1. InGa3P2As2 (Cm), (010) surface, 6.0 Å film: BLYP+D3 (remark: doubtful: it includes the strain energy of another functional's geometry) surface energy σ 0.9 J m⁻²
2. Ru5V3 (Pbam): PBEsol lowest zone-center optical phonon frequency (negative if imaginary) 77.49 1/cm
3. BiC2GeSc4 (P-6m2), neutral Ge vacancy (V_Ge), periodic cell with 32 atoms: r²SCAN average outward displacement of the defect's nearest neighbors 0.041 Å, greatest distance moved by any host atom 0.252 Å
4. Ti2MoPd (Fm-3m): EAM (force field) volume per atom 17 Å³ per atom
5. NaTi5Se8 (C2/m): PBEsol near-Fermi-level density of states (DOS, window half-width ≈ 0.4 eV) 0.648 states/eV per atom
6. Hf3PtS8, neutral Hf vacancy (V_Hf) (site 1 of 2) in a sheet, periodic cell with 36 atoms: vdW-DF2 ionisation energy 5.9 eV
7. Fe9NiPdPt (Pm), neutral Fe vacancy (V_Fe) (next to 8 Fe, 2 Ni, 1 Pd and 1 Pt), periodic cell with 24 atoms: PBEsol near-Fermi-level density of states (DOS, window half-width ≈ 0.4 eV) 1.195 states/eV per atom, spin polarisation in the vicinity of the Fermi level -37.36 %, total spin magnetic moment of the cell 47.27 μ_B, maximum site-projected spin moment 2.699 μ_B
8. AuPSr (I-4m2), neutral P vacancy (V_P), 30-atom simulation cell, with respect to the elemental phases: r2SCAN+D3(BJ)-ATM (remark: doubtful: it includes the strain energy of another functional's geometry) ΔEf 1.8 eV